{"formula": "Ag4I3Cl", "sg": "Pm-3m", "xc": "GFN1-xTB (tight binding)", "remark": "doubtful: the cell and its end members may not have kept one structure", "excess enthalpy over a mechanical mixture of Fm-3m AgCl and Fm-3m AgI [meV/atom]": -16.08}
{"formula": "La2AlSi2", "sg": "Immm", "xc": "GGA-PBEsol", "formation enthalpy [eV atom⁻¹]": -0.68}
{"formula": "GaBAsSb", "sg": "Pmm2", "case": "at 6 GPa", "xc": "OFR2", "DOS near EF (about ±0.2 eV) [states/eV per atom]": 0.036}
{"formula": "CaIr2SiGe", "sg": "I4mm", "case": "+2% biaxial strain in the (100) plane", "xc": "GGA-PBEsol", "lowest zone-center optical phonon frequency (negative if imaginary) [1/cm]": 118.0}
{"formula": "MgZnGe2P4", "sg": "I-4", "case": "on the lattice of MgCdGe2P4", "xc": "r²SCAN", "average nearest-neighbor distance ⟨dNN⟩ [Å]": 2.402, "average of the 4 shortest interatomic distances from the Zn site [Å]": 2.458}
{"formula": "La4AlGa3", "sg": "Cm", "case": "+2% biaxial strain in the (001) plane", "xc": "HSE", "calculated band-gap energy [eV]": 0.00}
{"formula": "CuSrLiF6", "sg": "P312", "xc": "r2SCAN+D4", "mean atomic volume [Å^3/atom]": 13.0}
{"formula": "Ni3Au3Ag2", "sg": "Fmm2", "xc": "HSE", "remark": "doubtful: the cell isn't fully relaxed", "DOS near EF (about ±0.4 eV) [states/eV per atom]": 0.316, "spin polarisation near the Fermi level [%]": -0.07, "frequency of the highest optical mode at Γ in the computed cell [1/cm]": 192.2, "maximum site-projected spin moment [μB]": 1.016}
{"formula": "NbWMoSi6", "sg": "Fmm2", "xc": "r²SCAN", "formation enthalpy [eV atom⁻¹]": -0.40}
{"formula": "CsCl-type InRh", "sg": "Pm-3m", "case": "-3% biaxial strain in the (001) plane", "xc": "HSE03", "lowest zone-center optical phonon frequency (negative if imaginary) [1/cm]": 168.7}
{"formula": "ordered Hf0.75Ti0.25S2", "sg": "R-3m", "xc": "HSE", "remark": "doubtful: it includes the strain energy of another functional's geometry", "excess enthalpy over a mechanical mixture of Fd-3m TiS2 and Fd-3m HfS2 [meV/atom]": 8.231}
{"formula": "Si7C", "sg": "P-4m2", "case": "+1% biaxial strain in the (001) plane, other dimensions held", "xc": "MS1", "calculated band-gap energy [eV]": 0.20}